At the r²SCAN level, Na3LiH8O4Cl4 (space group C2/m) shows an average volume per atom of 13.1 Å^3/atom.
At the GGA-PBE level, tetragonal BaCuGaP$_2$ (space group I-4m2, No. 119) shows an average volume per atom of 20.7 Å^3/atom.
According to SevenNet-0 (machine-learned potential), monoclinic Ti$_3$VO$_8$ (space group Cm, No. 8) has an average volume per atom of 12.2 Å^3/atom.
According to GGA-PBEsol, tetragonal LiScO$_2$ (space group P4$_1$2$_1$2, No. 92) has an average volume per atom of 12.8 Å^3/atom.
According to rev-vdW-DF2, rhombohedral B$_2$CTe (space group R3m, No. 160) has an average volume per atom of 12.5 Å^3/atom.
According to GGA-PBEsol, CdHgTe2 (space group P-4m2) has an average volume per atom of 34.4 Å^3/atom.
According to PET-OMAD-S (machine-learned potential), orthorhombic Au$_4$Ag (space group Immm, No. 71) has an average volume per atom of 16.9 Å^3/atom.
At the PET-MAD-S 1.6+D3(BJ) (machine-learned potential) level, Hf2ZrSe6 (space group C2/m) shows an average volume per atom of 25.2 Å^3/atom.